orthorhombic Al$_2$Ir$_4$Ta$_3$Sb$_3$ (space group Fmm2)
functional: r²SCAN
r2SCAN high-frequency relative permittivity: 16.13

CoV3O9 (space group C2/c)
functional: r2SCAN+U
density: 3.03 g/cm³
energy above the lowest-energy combination of other phases: 35 meV per atom

RbTaTeO6 (space group P-31c)
functional: r²SCAN
E$_{form}$: -2.06 eV per atom

tetragonal AlGa$_3$Co$_4$ (space group I4/mmm)
functional: r²SCAN
mean atomic volume: 11.6 A^3/atom

SrTa2O6 (space group I4/mmm)
functional: r²SCAN
E$_{form}$: -3.25 eV per atom

rock-salt MnN
functional: OFR2
net magnetization: 0.00 μ_B/atom

orthorhombic Ta$_2$CuO$_6$ (space group Immm)
functional: r2SCAN+U
density: 8.13 g/cm³
energy above the lowest-energy combination of other phases: 18 meV per atom

orthorhombic GaInO$_3$ (space group Pna2$_1$)
functional: r²SCAN
bulk modulus K: 144 GPa

monoclinic ZnCdHg$_2$S$_4$ (space group P2), neutral zinc vacancy (V$_{\mathrm{Zn}}$), Zn-rich conditions
functional: r²SCAN
formation energy: 3.99 eV

Cd2(C4H3O2N2)2(C2O4)·2H2O (space group P21/c)
functional: HSE06
computed direct gap E$_g$^dir: 4.47 eV
computed band gap in the presence of spin-orbit coupling: 4.42 eV

Bi2In3O4F7 (space group P2/c)
functional: r2SCAN+rVV10
bulk modulus K: 112 GPa

cubic In$_2$PtPd (space group Fm-3m), hydrogen at an interstitial site (H$_{\mathrm{i}}$)
functional: r2SCAN+rVV10
interstitial hydrogen binding energy: -0.80 eV
effective volume of one added hydrogen atom: 5.5 Å³
change in total cell magnetisation on addition of one hydrogen atom: 0.00 μB

Y2Rh2Si (space group C2/c)
functional: r²SCAN
E$_{form}$: -0.99 eV per atom

triclinic GaBe$_8$Zn$_3$Te$_{12}$ (space group P1)
functional: r2SCANh
computed E$_g$: 1.12 eV

tetragonal HfMgCu$_2$Te$_4$ (space group P-42m)
functional: r2SCAN+rVV10
E$_{form}$: -0.59 eV per atom

orthorhombic CoFeP (space group Pnma)
functional: r²SCAN
mean atomic volume: 10.8 A^3/atom

cubic SrN$_2$O$_6$ (space group Pa-3)
functional: r2SCAN+rVV10
density: 3.08 g/cm³
energy above the lowest-energy combination of other phases: -354 meV per atom
cohesive energy E$_c$: 4.41 eV per atom
lab value: density = 2.986 g/cm³ (cubic, directly measured density)

tetragonal Zn$_7$Cu$_4$PdRh$_4$Ge$_2$ (space group P4/mmm)
functional: r2SCAN+rVV10
net magnetization: 0.00 μ_B/atom

BiAl(BO3)2 (space group R-3)
functional: HSE06
computed direct gap E$_g$^dir: 5.83 eV

orthorhombic MnLi$_2$O$_2$ (space group Ibca)
functional: r2SCAN+U
modulus of elasticity in shear: 48 GPa
Young's modulus: 122 GPa

orthorhombic AlNiSc (101) surface (space group Pnma), non-spin-polarized
functional: r²SCAN
work function: 3.48 eV

hexagonal Zr$_3$KO$_2$N$_2$ (space group P6$_3$mc)
functional: r²SCAN
modulus of elasticity in shear: 96 GPa
Young's modulus: 242 GPa

hexagonal Nb$_{12}$InSi$_4$C$_6$Bi (0001) surface (space group P-6)
functional: r²SCAN
surface energy σ: 1.36 J/m²

tetragonal PtPd$_2$Co$_2$ (space group I4/mmm)
functional: r²SCAN
energy change from FM to the most stable non-FM ordering: 30 meV per magnetic atom

orthorhombic AlSr$_3$Sb$_2$P (100) surface (space group Cmce)
functional: r2SCAN+rVV10
surface energy σ: 0.49 J/m²

Ni(BF4)F (space group I-4)
functional: r2SCAN+U
bulk modulus K: 21 GPa

tetragonal Nb$_4$O$_5$ (space group I4/m)
functional: r2SCAN0
density: 7.74 g/cm³
energy above the lowest-energy combination of other phases: 383 meV per atom

A15 Nb$_3$Ge
functional: BEEF-vdW
E$_{form}$: -0.27 eV per atom

rhombohedral Pt$_6$Sr$_2$Si (11-20) surface (space group R-3m)
functional: r²SCAN
work function: 3.88 eV

tetragonal WSi (102) surface (space group P4/mmm)
functional: r²SCAN
surface energy σ: 2.75 J/m²

monoclinic WO$_2$ (010) surface (space group P2$_1$)
functional: r2SCAN+U
remark: may be polar
surface energy σ: 1.87 J/m²

orthorhombic ThSe$_2$ (space group Pnma)
functional: r2SCAN+rVV10
net magnetization: 0.00 μ_B/atom